Computed values

## W₂MoSe₂S₄ [P3m1]
r²SCAN+rVV10 results
occupation n_5d per W atom: 4.9
DOS-weighted average of E − E_VBM over occupied W 5d states: -3.94 eV
occupation n_4d per Mo atom: 5.3
DOS-weighted average of E − E_VBM over occupied Mo 4d states: -2.87 eV
occupation n_4p per Se atom: 4.2
DOS-weighted average of E − E_VBM over occupied Se 4p states: -3.39 eV